First-principles data

| Crystal | Space group | Method | Result |
|---|---|---|---|
| monoclinic Cu7La3Si4 | C2/m | DFT (r2SCAN) | Fermi-level DOS projected onto La 5d orbitals (per eV per La atom) 0.63; Fermi-level DOS projected onto La 4f orbitals (per eV per La atom) 0.067; Fermi-level DOS projected onto Cu 3d orbitals (per eV per Cu atom) 0.095; Fermi-level DOS projected onto Si 3p orbitals (per eV per Si atom) 0.34 |
| cubic Fe4Sc11 | Fm-3m | DFT (r2SCAN) | Sc–Fe nearest-neighbor distance 2.60 Å |
| tetragonal CdPd5As | P4/mmm | DFT (r2SCAN) | N(E_F) 0.29 per eV per atom |
| tetragonal ZrCu4Te4 | I-42m | r²SCAN+rVV10 | E_f -0.36 eV per atom |
| tetragonal MgCs3F5 | I4/mcm | DFT (r2SCAN) | Mg–F nearest-neighbor distance 1.86 Å; Cs–F nearest-neighbor distance 2.93 Å |
| Ba2InAsS5 | Cmc21 | r²SCAN+rVV10 | effective hole mass parallel to a 0.52 m_e; hole effective mass along c 0.89 m_e; m*_h,b 35 m_e |
| orthorhombic Ba3PN | Pmc2_1 | r²SCAN+rVV10 | zz component of the P electric-field-gradient tensor in its principal axis system 3.15 ×10²¹ V/m²; EFG asymmetry parameter η at the P site 0.14; zz component of the N electric-field-gradient tensor in its principal axis system 0.86 ×10²¹ V/m²; EFG asymmetry parameter η at the N site 0.29; N quadrupolar coupling constant C_Q (absolute value) 0.424 MHz; highest nuclear quadrupole resonance frequency of nitrogen 0.348 MHz |
| orthorhombic AuPd3La2 | Fmmm | DFT (r2SCAN) | ε_2^inter(3 eV) 13; ε_2^inter(5 eV) 7.2 |